Calculated properties

HfMn2Ni9 in P4/mmm, -1.5% uniaxial strain along [100] / r2SCAN+rVV10 / magnetization M 0.93 μB/atom
Sn3Br4I2 in P-3m1, +1% biaxial strain in the (0001) plane / HSE06 / computed VBM–CBM gap 2.63 eV
NbSn2S2Se4 in P3m1, -2.4% isotropic strain within the (0001) plane / rev-vdW-DF2 / V/N 22.3 Å³/atom
C8H7ClO2Ru in P-1, at 2 GPa / r2SCAN+rVV10 / V/N 10.0 Å³/atom
H4GeNCl3 in R3 / HSE06+D3 / computed minimum vertical band gap 3.711 eV / median energy of optical transitions 9.161 eV
RuCo2NiRhAl5 in Amm2 / MACE-MPA-0 (machine-learned potential) (remark: without LO-TO splitting) / top zone-centre optical mode 364 cm^-1
TaMo in Fd-3m, keeping the WMo lattice / HSE06 / incompressibility 305 GPa
Lu2TiNbO7 in Cmcm / HSE06 / computed VBM–CBM gap 2.91 eV